KZn2BSe3Cl2 [R32] was studied in SevenNet-0 (machine-learned potential) (remark: doubtful: it relaxed to a cell whose proportions differ from the given one's by over 8%; without LO-TO splitting), where its highest-frequency Γ mode without LO–TO splitting equals 687 cm^-1.